Calculated properties

- InBP2 [R3m], germanium at the indium position (GeIn) (site 2 of 2), 1-in-8 replacement: PBEsol mean density of states in a window of roughly ±0.4 eV centred on E_F 0.209 states/eV per atom
- ScFe4As2 [P4_2/mnm], (1 0 0) face, 6.9 Å thick: HSE06 magnetic moment 1.5 μB/atom